- tetragonal Ta4CuGa (I422): r2SCAN 11 component of the elastic stiffness tensor in Voigt notation 326 GPa, 12 component of the elastic stiffness tensor in Voigt notation 162 GPa, 13 component of the elastic stiffness tensor in Voigt notation 133 GPa, 33 component of the elastic stiffness tensor in Voigt notation 378 GPa, 44 component of the elastic stiffness tensor in Voigt notation 129 GPa, 66 component of the elastic stiffness tensor in Voigt notation 126 GPa